DFT results

We ran DFT-r2SCAN on the Pb_Ga defect in β-gallium oxide (6-fold O-coordinated Ga site, mean distance 2.00 Å, total magnetic moment 1 μB for q = 0 and 0 μB for q = -1) (remark: one charge is never the lowest (negative U); such energies were too low in their lab check) and found that its vertical photoionization energy (electron release from charge -1) is 1.47 eV.
When the Ga_Zr defect in monoclinic zirconia in P2₁/c (spin state with total moment 3 μB for defect charge +2 and 2 μB for defect charge +1) is calculated with DD-r2SCAN (remark: the same atoms are lower as another defect; the host also self-traps holes; such values missed their lab check), the vertical photoionization energy (hole release from charge +2) is 1.96 eV.
When the S_N-F_N complex in wurtzite gallium nitride in P6₃mc (spin magnetic moments of 0 and 1 μB in charge states +3 and +2, respectively, metastable in charge state +3) is calculated with DFT-r2SCAN (remark: one charge is never the lowest (negative U); the pair isn't bound at some charges; such energies were too low in their lab check), the vertical photoionization energy (electron release from charge +2) is 2.27 eV and the vertical emission energy if radiative (hole capture at charge +2) is 0.10 eV.
We ran HISS on the W_Hf defect in ferroelectric orthorhombic hafnium oxide (spin state with total moment 1 μB for defect charge -5 and 0 μB for defect charge -6) (remark: one charge is never the lowest (negative U); the same atoms are lower as another defect; an unsure charge correction; such values missed their lab check) and found that its vertical photoionization energy (electron release from charge -6) is 1.56 eV and its vertical emission energy if radiative (hole capture at charge -6) is 5.41 eV.
We ran HISS on the Cuᵢ defect in corundum (alumina) (spin state with total moment 0 μB for defect charge +1 and 1 μB for defect charge 0) (remark: one charge is never the lowest (negative U); such values missed their lab check) and found that its vertical photoionization energy (electron release from charge 0) is 3.12 eV and its vertical emission energy if radiative (hole capture at charge 0) is 6.33 eV.
We ran HISS on interstitial H in wurtzite BeO in P63mc (net spin 0 μB at charge +1 and 1 μB at charge 0, in a metastable form at charge 0) (remark: one charge is never the lowest (negative U); such values missed their lab check) and found that its vertical photoionization energy (electron release from charge 0) is 6.98 eV, its vertical emission energy if radiative (hole capture at charge 0) is 3.86 eV and its vertical photoionization energy (hole release from charge +1) is 10.81 eV.
We ran DFT-HSE06 on the C_O defect in wurtzite zinc oxide in P6₃mc (spin state with total moment 2 μB for defect charge 0 and 1 μB for defect charge -1) (remark: such energies were too low in their lab check) and found that its vertical photoionization energy (electron release from charge -1) is 1.07 eV and its vertical emission energy if radiative (hole capture at charge -1) is 1.47 eV.
We ran DD-r2SCAN on the V_O-Y_Zr complex in HZO (HfZrO₄) in Pc (at an O site coordinated by 1 Hf and 2 Zr (mean distance 2.11 Å), magnetic moment 1 μB in charge state -2 and 0 μB in charge state -3) (remark: one charge is never the lowest (negative U); the pair isn't bound at some charges; such values missed their lab check) and found that its vertical photoionization energy (electron release from charge -3) is 1.57 eV.
When the V_O-Mg_Si complex in alpha-quartz silica in P3₂21 (spin magnetic moments of 0 and 1 μB in charge states 0 and -1, respectively, metastable in charge state -1) is calculated with DFT-HSE06 (remark: such energies were too low in their lab check), the vertical photoionization energy (electron release from charge -1) is 5.26 eV and the vertical emission energy if radiative (hole capture at charge -1) is 2.56 eV.
We ran DD-r2SCAN on the Clᵢ-Ge_Si complex in diamond cubic silicon in Fd-3m (spin state with total moment 0 μB for defect charge +1 and 1 μB for defect charge 0) (remark: the pair isn't bound at some charges; such values missed their lab check) and found that its vertical photoionization energy (electron release from charge 0) is 0.27 eV and its vertical emission energy if radiative (hole capture at charge 0) is 0.88 eV.
We ran HISS on the V_Ti defect in rutile titanium dioxide in P4₂/mnm (spin magnetic moments of 0 and 1 μB in charge states -2 and -3, respectively, metastable in charge state -3) (remark: one charge is never the lowest (negative U); depends on the cell's size; such values missed their lab check) and found that its vertical photoionization energy (electron release from charge -3) is 1.94 eV.
We ran HISS on the O_C-N_C complex in 4H-silicon carbide (h and k C sites, moment 0 μB for q = +1 and 1 μB for q = 0, metastable structure for q = +1) (remark: one charge is never the lowest (negative U); such values missed their lab check) and found that its vertical photoionization energy (electron release from charge 0) is 1.56 eV and its vertical emission energy if radiative (hole capture at charge 0) is 2.12 eV.